Calculated properties

crystal & space group & functional & result & expt. \\
\hline
KRhSe2 & R-3m, #166 & PET-MAD-S 1.6 (machine-learned potential) & single-crystal elastic constant C44 33.12 GPa; Hill-averaged Poisson ratio 0.264 & - \\
InGa3N2As2 & R3m & PET-MAD-S 1.6 (machine-learned potential) & single-crystal elastic constant C44 39.14 GPa; Hill-averaged Poisson ratio 0.319; hardness (Vickers, empirical estimate) 5.379 GPa; longitudinal acoustic velocity (polycrystalline average) 4.779 km/s; transverse sound velocity v_t of the polycrystalline aggregate 2.463 km/s; Debye temperature Θ_D from the average sound velocity 314.8 K & - \\
CaPt2Au4 & I4/mmm, #139 & MACE-MPA-0 (machine-learned potential) & single-crystal elastic constant C44 19.59 GPa; highest phonon frequency at q = 0 for the cell used in the calculation 164.6 cm-1; Hill-averaged Poisson ratio 0.392; longitudinal acoustic velocity (polycrystalline average) 3.184 km/s; transverse sound velocity v_t of the polycrystalline aggregate 1.342 km/s; Debye temperature Θ_D from the average sound velocity 168.9 K & - \\
Sn2GeSe3 & P3m1, #156 & PET-OMAD-S (machine-learned potential) & single-crystal elastic constant C44 17.07 GPa; Hill-averaged Poisson ratio 0.358; longitudinal acoustic velocity (polycrystalline average) 3.143 km/s; transverse sound velocity v_t of the polycrystalline aggregate 1.478 km/s; Debye temperature Θ_D from the average sound velocity 170.2 K & - \\
Ta6WMo & I4/mmm & EAM (force field) & single-crystal elastic constant C44 96.64 GPa; Hill-averaged Poisson ratio 0.333; longitudinal acoustic velocity (polycrystalline average) 4.378 km/s; transverse sound velocity v_t of the polycrystalline aggregate 2.190 km/s; Debye temperature Θ_D from the average sound velocity 282.6 K & - \\
ferroelectric LiTaO3 & R3c, #161 & SevenNet-l3i5+D3(BJ) (machine-learned potential) & single-crystal elastic constant C44 70.38 GPa; Hill-averaged Poisson ratio 0.262; longitudinal acoustic velocity (polycrystalline average) 5.523 km/s; transverse sound velocity v_t of the polycrystalline aggregate 3.139 km/s; Debye temperature Θ_D from the average sound velocity 472.5 K & C44 96.8 GPa (trigonal, single crystal), Poisson's ratio 0.207 (trigonal, 298 K, Hill average of single-crystal elastic constants), longitudinal speed of sound 6.19 km/s, transverse speed of sound 3.6 km/s, Debye temperature 452 K (single crystal, diffraction) \\
Ag2Cu4Al & R3m, #160 & PET-OMat-S (machine-learned potential) & single-crystal elastic constant C44 28.87 GPa; Hill-averaged Poisson ratio 0.383; longitudinal acoustic velocity (polycrystalline average) 4.260 km/s; transverse sound velocity v_t of the polycrystalline aggregate 1.854 km/s; Debye temperature Θ_D from the average sound velocity 257.5 K & - \\
K6AsBi & P-6m2, #187 & DFT (PBEsol) & single-crystal elastic constant C44 4.49 GPa; Hill-averaged Poisson ratio 0.298; longitudinal acoustic velocity (polycrystalline average) 2.782 km/s; transverse sound velocity v_t of the polycrystalline aggregate 1.492 km/s; Debye temperature Θ_D from the average sound velocity 144.6 K & - \\
Cr8Ru & I4/mmm, #139 & MACE-MPA-0 (machine-learned potential) & single-crystal elastic constant C44 102.7 GPa; Hill-averaged Poisson ratio 0.260; longitudinal acoustic velocity (polycrystalline average) 6.662 km/s; transverse sound velocity v_t of the polycrystalline aggregate 3.796 km/s; Debye temperature Θ_D from the average sound velocity 548.0 K & - \\
Al4SeS3Cl4 & P3m1, #156 & PET-MAD-S 1.6+D3(BJ) (machine-learned potential) & single-crystal elastic constant C44 6.32 GPa; highest phonon frequency at q = 0 for the cell used in the calculation 587.9 cm-1; enthalpy of mixing ΔH_mix from the P3m1 end members AlSCl and AlSeCl 3.496 meV/atom; Hill-averaged Poisson ratio 0.274 & - \\
Al5GaN5P & R3, #146 & PET-OMat-S+D3(BJ) (machine-learned potential) & single-crystal elastic constant C44 81.60 GPa; highest phonon frequency at q = 0 for the cell used in the calculation 695.3 cm-1; enthalpy of mixing ΔH_mix from the R3 end members Al6N5P and Ga6N5P -9.537 meV/atom; Hill-averaged Poisson ratio 0.262; hardness (Vickers, empirical estimate) 14.05 GPa; longitudinal acoustic velocity (polycrystalline average) 8.990 km/s & - \\
Sn5Ge3Si4 & P3m1 & GFN1-xTB (tight binding) & single-crystal elastic constant C44 16.70 GPa; Hill-averaged Poisson ratio 0.333; hardness (Vickers, empirical estimate) 3.521 GPa & - \\